We ran N12 on YPo (space group P63/mmc) and found that its elastic tensor component C33 is 86.47 GPa, its elastic tensor component C44 is 34.76 GPa, its Voigt-Reuss-Hill Poisson ratio ν_VRH is 0.305, its polycrystalline longitudinal sound velocity is 3.293 km/s, its transverse wave speed c_T in a polycrystalline solid is 1.744 km/s and its θ_D from the mean sound velocity is 185.3 K.
We ran PBEsol on Pd5AuSb (space group P4/mmm, tetragonal) and found that its elastic tensor component C33 is 207.2 GPa, its elastic tensor component C44 is 68.18 GPa, its Voigt-Reuss-Hill Poisson ratio ν_VRH is 0.377, its polycrystalline longitudinal sound velocity is 4.348 km/s, its transverse wave speed c_T in a polycrystalline solid is 1.931 km/s and its θ_D from the mean sound velocity is 254.2 K.
When HgZn5S5Se (space group P3m1, trigonal) is calculated with r2SCAN, the elastic tensor component C33 is 143.9 GPa, the elastic tensor component C44 is 24.70 GPa, the Voigt-Reuss-Hill Poisson ratio ν_VRH is 0.318, the polycrystalline longitudinal sound velocity is 4.691 km/s, the transverse wave speed c_T in a polycrystalline solid is 2.424 km/s and the θ_D from the mean sound velocity is 292.8 K.
When AgSnBi (space group I4mm) is calculated with LDA, the elastic tensor component C33 is 78.05 GPa, the elastic tensor component C44 is 9.26 GPa and the Voigt-Reuss-Hill Poisson ratio ν_VRH is 0.429.
When La2AsBi (space group P4/mmm) (on the lattice of Y2AsBi) is calculated with PBEsol, the elastic tensor component C33 is 287.2 GPa, the elastic tensor component C44 is 15.89 GPa, the Voigt-Reuss-Hill Poisson ratio ν_VRH is 0.332, the polycrystalline longitudinal sound velocity is 4.468 km/s, the transverse wave speed c_T in a polycrystalline solid is 2.240 km/s and the θ_D from the mean sound velocity is 248.9 K.
When RuRh3Al4 (space group P4/mmm, tetragonal) is calculated with LDA, the elastic tensor component C33 is 402.9 GPa, the elastic tensor component C44 is 126.8 GPa, the Voigt-Reuss-Hill Poisson ratio ν_VRH is 0.263, the polycrystalline longitudinal sound velocity is 6.910 km/s, the transverse wave speed c_T in a polycrystalline solid is 3.921 km/s and the θ_D from the mean sound velocity is 555.0 K.
When MoWC2 (space group P-6m2) (on the lattice of NbMoC2) is calculated with HSE06, the elastic tensor component C33 is 892.8 GPa, the elastic tensor component C44 is 273.4 GPa, the Voigt-Reuss-Hill Poisson ratio ν_VRH is 0.192, the polycrystalline longitudinal sound velocity is 7.556 km/s, the transverse wave speed c_T in a polycrystalline solid is 4.663 km/s and the θ_D from the mean sound velocity is 694.7 K.
When Mn3Ir (space group P63/mmc, hexagonal) (pressurized to 2 GPa) is calculated with r2SCAN, the elastic tensor component C33 is 644.4 GPa, the elastic tensor component C44 is 174.9 GPa, the Voigt-Reuss-Hill Poisson ratio ν_VRH is 0.276, the polycrystalline longitudinal sound velocity is 6.583 km/s, the transverse wave speed c_T in a polycrystalline solid is 3.662 km/s and the θ_D from the mean sound velocity is 540.6 K.
We ran PBEsol on W3Pt2Ni (space group P4/mmm, tetragonal) and found that its elastic tensor component C33 is 491.7 GPa, its elastic tensor component C44 is 196.4 GPa, its Voigt-Reuss-Hill Poisson ratio ν_VRH is 0.286, its polycrystalline longitudinal sound velocity is 5.201 km/s, its transverse wave speed c_T in a polycrystalline solid is 2.845 km/s and its θ_D from the mean sound velocity is 388.6 K.
We ran r2SCAN on LaY4 (space group R-3m, rhombohedral) and found that its elastic tensor component C33 is 69.52 GPa, its elastic tensor component C44 is 14.76 GPa, its Voigt-Reuss-Hill Poisson ratio ν_VRH is 0.287, its polycrystalline longitudinal sound velocity is 3.456 km/s, its transverse wave speed c_T in a polycrystalline solid is 1.889 km/s and its θ_D from the mean sound velocity is 193.7 K.
When HfRh4Zn2Si (space group P4/mmm) is calculated with r2SCAN, the elastic tensor component C33 is 276.3 GPa, the elastic tensor component C44 is 96.34 GPa, the Voigt-Reuss-Hill Poisson ratio ν_VRH is 0.323, the polycrystalline longitudinal sound velocity is 5.439 km/s, the transverse wave speed c_T in a polycrystalline solid is 2.779 km/s and the θ_D from the mean sound velocity is 385.4 K.
We ran PBEsol on BaTa4O6 (space group P4/mmm, tetragonal) and found that its elastic tensor component C33 is 342.3 GPa, its elastic tensor component C44 is 106.3 GPa, its Voigt-Reuss-Hill Poisson ratio ν_VRH is 0.251, its polycrystalline longitudinal sound velocity is 5.948 km/s, its transverse wave speed c_T in a polycrystalline solid is 3.431 km/s and its θ_D from the mean sound velocity is 484.2 K.
When Sc4AuAg2Al (space group R-3m, rhombohedral) (lattice fixed to that of Sc4AuAg2In) is calculated with r2SCAN, the elastic tensor component C33 is 154.2 GPa, the elastic tensor component C44 is 31.18 GPa, the Voigt-Reuss-Hill Poisson ratio ν_VRH is 0.317, the polycrystalline longitudinal sound velocity is 4.457 km/s, the transverse wave speed c_T in a polycrystalline solid is 2.307 km/s and the θ_D from the mean sound velocity is 281.5 K.
We ran PBEsol on V4WC4O (space group R-3m, rhombohedral) and found that its elastic tensor component C33 is 469.3 GPa, its elastic tensor component C44 is 112.4 GPa, its Voigt-Reuss-Hill Poisson ratio ν_VRH is 0.305, its polycrystalline longitudinal sound velocity is 7.734 km/s, its transverse wave speed c_T in a polycrystalline solid is 4.094 km/s and its θ_D from the mean sound velocity is 650.8 K.
When AgGaSe2 (space group P-4m2, tetragonal) is calculated with r2SCAN, the elastic tensor component C33 is 86.30 GPa, the elastic tensor component C44 is 21.81 GPa, the Voigt-Reuss-Hill Poisson ratio ν_VRH is 0.358, the polycrystalline longitudinal sound velocity is 3.845 km/s, the transverse wave speed c_T in a polycrystalline solid is 1.808 km/s and the θ_D from the mean sound velocity is 207.8 K. Experiment gives AgGaSe2 (chalcopyrite, I-42d) a Debye temperature of 156 K.
When HfPd9Si2 (space group P4/mmm, tetragonal) is calculated with PBEsol, the elastic tensor component C33 is 282.6 GPa, the elastic tensor component C44 is 100.1 GPa, the Voigt-Reuss-Hill Poisson ratio ν_VRH is 0.329, the polycrystalline longitudinal sound velocity is 5.220 km/s, the transverse wave speed c_T in a polycrystalline solid is 2.633 km/s and the θ_D from the mean sound velocity is 360.9 K.
When Sc2CuAgO4 (space group P-6m2, hexagonal) is calculated with HSE06, the elastic tensor component C33 is 362.8 GPa, the elastic tensor component C44 is 15.63 GPa and the Voigt-Reuss-Hill Poisson ratio ν_VRH is 0.355.
We ran r2SCAN on Sc3Ag2In (space group P4/mmm) and found that its elastic tensor component C33 is 105.8 GPa, its elastic tensor component C44 is 55.32 GPa, its Voigt-Reuss-Hill Poisson ratio ν_VRH is 0.307, its polycrystalline longitudinal sound velocity is 4.630 km/s, its transverse wave speed c_T in a polycrystalline solid is 2.444 km/s and its θ_D from the mean sound velocity is 295.7 K.
When VMnAl2 (space group P4/mmm, tetragonal) is calculated with r2SCAN (remark: doubtful), the elastic tensor component C33 is 208.7 GPa, the elastic tensor component C44 is 124.6 GPa, the m_L (most magnetic element) is 0.017 μ_B, the Voigt-Reuss-Hill Poisson ratio ν_VRH is 0.220, the polycrystalline longitudinal sound velocity is 7.137 km/s and the transverse wave speed c_T in a polycrystalline solid is 4.278 km/s.
We ran r²SCAN+rVV10 on Pb2CdZnO2S2 (space group P3m1) and found that its elastic tensor component C33 is 101.5 GPa, its elastic tensor component C44 is 23.94 GPa and its Voigt-Reuss-Hill Poisson ratio ν_VRH is 0.348.
We ran r2SCAN on TiV2AlC2 (space group P63/mmc, hexagonal) and found that its elastic tensor component C33 is 361.7 GPa, its elastic tensor component C44 is 164.4 GPa, its Voigt-Reuss-Hill Poisson ratio ν_VRH is 0.202, its polycrystalline longitudinal sound velocity is 9.006 km/s, its transverse wave speed c_T in a polycrystalline solid is 5.506 km/s and its θ_D from the mean sound velocity is 806.0 K.
When ZnRhSi2 (space group P4/nmm, tetragonal) is calculated with PBEsol, the elastic tensor component C33 is 322.2 GPa, the elastic tensor component C44 is 20.56 GPa, the Voigt-Reuss-Hill Poisson ratio ν_VRH is 0.381, the polycrystalline longitudinal sound velocity is 5.449 km/s, the transverse wave speed c_T in a polycrystalline solid is 2.387 km/s and the θ_D from the mean sound velocity is 330.2 K.
We ran r2SCAN on Na2AgAuTe2 (space group P-6m2) and found that its elastic tensor component C33 is 26.21 GPa, its elastic tensor component C44 is 6.75 GPa, its Voigt-Reuss-Hill Poisson ratio ν_VRH is 0.342, its polycrystalline longitudinal sound velocity is 2.779 km/s, its transverse wave speed c_T in a polycrystalline solid is 1.361 km/s and its θ_D from the mean sound velocity is 152.5 K.
We ran r2SCAN on ordered TaW0.5Mo2.5 (space group I4/mmm, tetragonal) and found that its elastic tensor component C33 is 466.6 GPa, its elastic tensor component C44 is 99.24 GPa, its Voigt-Reuss-Hill Poisson ratio ν_VRH is 0.305, its polycrystalline longitudinal sound velocity is 5.651 km/s, its transverse wave speed c_T in a polycrystalline solid is 2.995 km/s and its θ_D from the mean sound velocity is 394.1 K.